Formula	Symmetry	Case	Theory	Remark	Hole eff. mass (directional harmonic avg.) [mₑ]
tetragonal La2ScAlO6	P4/mmm	at 2 GPa	DFT-PBE	doubtful	1.181
orthorhombic CdSnMgO3	Pmm2	-	DFT-PBEsol	-	1.388